DFT results

With HSE, we obtain for MgCd2Y3Au2Ag [Amm2] (Amm2 order with 33% unlike pairs) a calculated energy gap of 0.0 eV.
Calculations on Mn2PtCu8 [C2/m] with TM (remark: not the ground state) yield a density of states N(E) averaged over approximately EF ± 0.4 eV of 0.452 states/eV per atom, a spin polarisation of the electronic states near the Fermi level of -27.73 % and a maximum spin magnetic moment on a single atom of 3.669 Bohr magnetons.
With MS-B86bl, we obtain for Pt4NiCd [P4/mmm] (remark: doubtful) a spin polarisation of the electronic states near the Fermi level of -18.22 %.
Calculations on hexagonal ZnTe [P6422] (P = 8 GPa) with r²SCAN (remark: doubtful) yield a hole conductivity effective mass (directional harmonic mean) of 0.283 mₑ. In the lab, ZnTe (zincblende, F-43m) at ambient pressure shows a hole mass of 0.6 m_e.
Calculations on tetragonal LaAg2Ga2 [I4/mmm] with SG4 yield a ΔEf of -0.5 eV atom⁻¹.
Calculations on monoclinic Ga6As3P2Sb [Cm] (+2% [001] uniaxial strain) with LC-ωPBE yield a calculated energy gap of 5.0 eV.
With r²SCAN, we obtain for tetragonal BaAgTeF [P4/nmm] a ΔEf of -2.2 eV atom⁻¹.
Calculations on triclinic C6H16CoN10O8 [P-1] with r²SCAN+D3(BJ) yield a maximum spin magnetic moment on a single atom of 2.675 Bohr magnetons.
Calculations on CO2 [P42/mnm] (started as P42/mnm) with GAM (remark: doubtful: it includes the strain energy of another functional's geometry) yield a ΔEf of -1.3 eV atom⁻¹.
With r²SCAN, we obtain for tetragonal Cs2ScBr5 [P4/mmm] a ΔEf of -2.2 eV atom⁻¹.
Calculations on orthorhombic CrAg5 [Cmmm] with GGA-PBEsol yield a density of states N(E) averaged over approximately EF ± 0.2 eV of 0.356 states/eV per atom, a spin polarisation of the electronic states near the Fermi level of -10.43 % and a maximum spin magnetic moment on a single atom of 3.722 Bohr magnetons.
Calculations on Ru3GaGe2 [P6/mmm] (P6/mmm order with 60% unlike pairs) with SCAN+rVV10 yield a calculated energy gap of 0.0 eV.